DFT results

1. C4H8N2OS (P2_1/c): r2SCAN+rVV10 S NQCC (absolute value) 34.5 MHz, maximum sulfur nuclear quadrupole resonance (NQR) frequency 18.5 MHz